1. YScTaNbO₈ in P2: DFT-PBE (remark: doubtful: it includes the strain energy of another functional's geometry) formation energy -3.15 eV atom⁻¹
2. Ta₄As₃P in C2: PET-OMAD-S (machine-learned potential) formation energy -0.70 eV atom⁻¹
3. ZrSn₃O₈ in I-42m: MACE-MPA-0 (machine-learned potential) formation energy -2.12 eV atom⁻¹
4. Ga2PN in C2/m: DFT-PBEsol (remark: doubtful: it relaxed to a cell whose proportions differ from the given one's by over 8%) formation energy -0.21 eV atom⁻¹
5. CdHg₃Se₄ in P-43m: DFT (LDA) formation energy -0.30 eV atom⁻¹
6. Ti₂Nb₂C₃N in I4/mmm: PET-OMAD-S (machine-learned potential) formation energy -1.01 eV atom⁻¹
7. CdSnTe3 in R3m: PBE+D3(BJ) (remark: doubtful: it includes the strain energy of another functional's geometry) formation energy -0.17 eV atom⁻¹
8. In₃P₂Sb in Pm: DFT-PBEsol formation energy -0.12 eV atom⁻¹
9. Nb3VC2N2 in P-6m2: PET-MAD-S 1.6 (machine-learned potential) formation energy -0.83 eV atom⁻¹
10. zinc metastannate (ZnSnO₃) in C2/m: SevenNet-0+D3(BJ) (machine-learned potential) formation energy -1.64 eV atom⁻¹
11. Sn4S5Se2Te in Cm: DFT-PBE formation energy -0.31 eV atom⁻¹
12. germanium diselenide (GeSe₂) in Fdd2: DFT (r2SCAN) (remark: doubtful: it includes the strain energy of another functional's geometry) formation energy -0.31 eV atom⁻¹; vs experiment: GeSe2 (phase not stated): formation enthalpy -90 kJ/mol (298 K)
13. millerite (nickel(II) sulfide): MACE-MPA-0 (machine-learned potential) formation energy -0.36 eV atom⁻¹; vs experiment: formation enthalpy -82 kJ/mol (millerite, 298.15 K)
14. FeB-type MnB in Pnma: SevenNet-0 (machine-learned potential) formation energy -0.47 eV atom⁻¹; vs experiment: formation enthalpy -75.31 kJ/mol (298 K)
15. YAuMg in P-62m: r2SCAN+rVV10 (remark: doubtful: it includes the strain energy of another functional's geometry) formation energy -0.47 eV atom⁻¹
16. AlFeCoNi in I4/mmm: revPBE (remark: doubtful: it includes the strain energy of another functional's geometry) formation energy -0.33 eV atom⁻¹